Calculated properties

Si(111), with one H on each top Si atom, then modified (added HCl: 2.6 per nm²), recoil ejection of SiCl3 from the surface, kick along the outward normal to the group SiCl3 as a whole, which has 1 Si-Si bond to the surface and whose Si lies 0.82 Å below the highest atom, 1.15 nm² cell at 0 K, one trajectory after a recoil of 4.052 eV
functional: r²SCAN molecular dynamics
potential energy gained by the system at time 22.79 fs: 0.54 eV
potential energy gained by the system at time 46.99 fs: 1.35 eV
potential energy gained by the system at time 77.79 fs: 2.43 eV
potential energy gained by the system at time 123.99 fs: 3.37 eV